DFT results

According to PBEsol on r2SCAN+rVV10 geometries, a shorted parallel-plate capacitor made of (0001)-oriented WZ Al$_{0.75}$Y$_{0.25}$N and (111)-oriented, hafnium-terminated HfN electrodes (8 cation planes in the film, cation-ordered with zigzag chains of the minority species, lattice mismatch taken up by straining the rock-salt HfN, sharp-interface monodomain model) (remark: the same calculation in HSE06 missed its lab check) has an electron barrier (interface that the polarization points away from) of 0.36 eV, an electron barrier (interface that the polarization points toward) of 0.83 eV, a hole barrier (interface that the polarization points away from) of 2.38 eV and a hole barrier (interface that the polarization points toward) of 1.91 eV.

At the ωB97M-V/C-PCM//B3LYP-D4 level, HF-mediated Si–N bond breaking with H$_{3}$O⁺ participation in the Si(OH)$_{3}$-NHSi(NH$_{2}$)$_{3}$ cluster model of SiN_x in aqueous media (with 3 extra water molecules treated explicitly, 1 mol L⁻¹ preassembled etchant, via an associative pathway) (remark: this method missed its lab check; the change with temperature is unreliable; ωB97M-V's Si-N barriers are far below those from measured etch rates) shows a log10 of the Eyring rate per bond in s⁻¹ (80 °C, 1 mol/L of preassociated etchant) of 7.7.

According to LC-ωPBE-D3(BJ)/SMD//B3LYP-D4, the aqueous cleavage of the Si-C bond of Si(OH)3-CH2Si(OH)3 (a cluster model of SiC or SiCO) by HF (3 further explicit waters, etchant at 1 mol/L, associative path) (remark: this method missed its lab check) has a Gibbs energy of the reactant complex relative to the separated reactants (25 °C) of 22.2 kJ/mol, a Gibbs energy of the first transition state relative to the separated reactants (Si-F forms and H transfer, 25 °C) of 75.4 kJ/mol, a Gibbs energy of the intermediate relative to the separated reactants (adduct, 25 °C) of 61.3 kJ/mol, a Gibbs energy of the second transition state relative to the separated reactants (Si-C breaks and 3 H transfers, 25 °C) of 160.5 kJ/mol and a Gibbs energy of the product complex relative to the separated reactants (25 °C) of -76.8 kJ/mol.

At the r2SCAN+rVV10//rev-vdW-DF2 level, the reaction CO2* → CO* + O* on Ir(211) precovered with 7.3 CO per nm² (1.09 nm² cell) (remark: not checked against measurements; the layer rearranges into a lower form than its reference; the layer rearranges into a higher form than its reference, and a lower one may exist; the layer has a lower arrangement that the search missed) shows a reaction energy (each species adsorbed separately) of -0.52 eV.

According to HSE06 on r2SCAN geometries, a Zn atom (bonded to 4 O; 2.66 Å from the defect) at interstitial H (charge -1; as H on metal; nearest metals Zn at 1.7 Å, Zn at 1.7 Å, Zn at 2.6 Å, Zn at 2.7 Å and Zn at 3.0 Å) in amorphous In-Ga-Zn oxide (In:Ga:Zn = 2:1:3) (remark: such values missed their lab check; a learned potential made the glass; usually not the lowest form at this charge; includes a lasting rearrangement of the glass) has a quadrupole coupling C_Q of ⁶⁷Zn of 30.6 MHz.

According to DFT-r2SCAN, a freestanding 1.75 nm (100) film of cobalt monosilicide (P2$_{1}$3, No. 198) (32-atomic-layer slab, both surfaces Co/Si-terminated and cut 0.87 Å above the next Co/Si layer, ordered H adlayer on the top surface at 5.2 atoms/nm²) (remark: not checked against measurements; magnetic here, unlike the bulk, perhaps spuriously) has an adsorption energy per H atom (against ½ H2, negative if bound, without zero-point energy) of -0.34 eV.

According to DFT-HSE06, Rh on Hf's site in HfZrO4 (Pc) (polar orthorhombic phase, Hf and Zr in alternate (001) planes, charge 0, spin 1/2, about C1 symmetry, nucleus: Zr with 7 O at 2.08 to 2.30 Å, 3.65 Å from the atom with the most spin) (remark: hardly checked against measurements for such a metal; the isotropic part is numerically unsure by about 3 MHz; the isotropic part lacks core polarization) has a principal ⁹¹Zr hyperfine value (smallest in size) of -5.09 MHz, a principal ⁹¹Zr hyperfine value (middle in size) of -5.27 MHz and a principal ⁹¹Zr hyperfine value (largest in size) of -9.87 MHz.

At the rev-vdW-DF2 level, the reaction Mo((CH3)3CN)2Cl2* → Mo((CH3)3CN)Cl2* + (CH3)3CN* on Mo(110) precovered with 2.3 (CH3)3CN per nm² (1.75 nm² cell) (remark: this method missed its lab check on clean surfaces' barriers; it may split as it lands; the barrier may be too high, as the path starts above the reactants' lowest state) shows an activation barrier from the adsorbed reactant of 1.53 eV.

According to DFT (LDA), cation–anion codoped Pca2₁ ZrO$_{2}$ (La on 3.12% of cation sites, H on 1.56% of anion sites) (zero pressure, single Zr$_{31}$LaO$_{63}$H SQS realization, uniform (no nucleation or domain walls) switching via Pbcm with through-plane O displacement past the cations) (remark: the same calculation in r2SCAN+rVV10 missed its lab check; real films switch at far lower fields) has an intrinsic coercive field from the path's steepest slope (forward) of 14.2 MV/cm and an intrinsic coercive field from the path's steepest slope (backward) of 14.3 MV/cm.

According to LC-ωPBE-D3(BJ)/SMD//B3LYP-D4, the breaking of the Sc-N bond in a cluster model of ScN, Sc(OH)$_{2}$(H$_{2}$O)-NHSc(OH)$_{2}$(H$_{2}$O), on reaction with HF in the aqueous phase (3 additional explicit H₂O, etchant at 1 mol L⁻¹, path starting with binding of the new group at the metal center) (remark: this method missed its lab check; the change with temperature is unreliable; the metal has fewer neighbors than in many solids, so may react far more easily than its film; the metal may hold too few waters; ωB97M-V's barriers on metals are below measured ones; forms with a further bridge, which can be much lower, were left out) has a log10 of the Eyring rate per bond in s⁻¹ (80 °C, 1 mol/L of etchant) of 4.3.

According to rev-vdW-DF2, the band of the in-plane vibration of H bonded to three W (mixed with the up-and-down vibration of H bonded to three W; the higher in wavenumber of 2 such; one mode per cell) at the reacting site after the step aniline → NHPh* + H* (aniline dissociates at a bond to H) on uncovered (110) face of tungsten (1.1 nm² supercell) (remark: such values missed their lab check in r2SCAN+rVV10; the product may have lower forms) has a harmonic wavenumber of 861 cm-1.

At the DFT-r2SCAN level, the vacancy-Ba pair (Vac$_{O}$–Ba$_{Hf}$) in monoclinic hafnium oxide (defect charge 0, O site with CN = 3, host d(O–Hf) = 2.04–2.14 Å) (remark: such values missed their lab check) shows an initial-state O 1s binding-energy shift from the perfect crystal (one atom 2.5 Å from the defect's centre) of -0.42 eV, an initial-state O 1s binding-energy shift from the perfect crystal (one atom 2.6 Å from the defect's centre) of 0.42 eV, an initial-state O 1s binding-energy shift from the perfect crystal (one atom 2.7 Å from the defect's centre) of -0.74 eV, an initial-state O 1s binding-energy shift from the perfect crystal (mean over 2 atoms 2.8 Å from the defect's centre, the lower in value of 2 sorts there) of -0.42 eV, an initial-state O 1s binding-energy shift from the perfect crystal (one atom 2.8 Å from the defect's centre, the higher in value of 2 sorts there) of 0.62 eV and an initial-state O 1s binding-energy shift from the perfect crystal (one atom 2.9 Å from the defect's centre) of 0.37 eV.

At the DFT-HSE06 level, O vacancy near the amorphous Y$_{2}$O$_{3}$/amorphous SiO$_{2}$ interface (interface 1, depth 5.6 Å into a-SiO$_{2}$, 2 silicon neighbors) (remark: one site in one model; a metastable level; includes a wider rearrangement of the stack; an unsure charge correction; this method missed its lab check; includes rebonding) shows a mass-weighted displacement ΔQ between the charge states (+2/+1) of 13.1 amu^½ Å.

At the optB86b-vdW on r2SCAN geometries level, vacancy-mediated migration of Pt in niobium disilicide (P6$_{2}$22, No. 180) (occupying the Si lattice site, associated with a missing Si atom) (remark: the same calculation in r2SCAN missed its lab check) shows an activation energy of diffusion at a fixed vacancy concentration of 0.52 eV.

At the rev-vdW-DF2 level, interstitial O in the subsurface of Si/Ti-terminated Ti$_{5}$Si$_{3}$(0001) (O coverage 10.4 atoms/nm² (5 per cell), most weakly bound atom at its most stable subsurface site within 2.15 Å of the surface, the rest staying adsorbed) (remark: this method missed its lab check on pure metals; reference state: metastable, as a structure with one of the layer's atoms under the surface lies lower) shows an energy relative to O on the surface of -1.88 eV.

According to PBE0-D3(BJ)//ωB97X-D3(BJ), the bimolecular gas-phase exchange SiHCl$_{2}$CH$_{2}$CH$_{3}$ + Zn(C$_{2}$H$_{5}$)$_{2}$ → SiHCl(CH$_{2}$CH$_{3}$)$_{2}$ + Zn(C$_{2}$H$_{5}$)Cl (remark: not checked against measurements) has a reaction enthalpy at 298 K of -75.5 kJ/mol.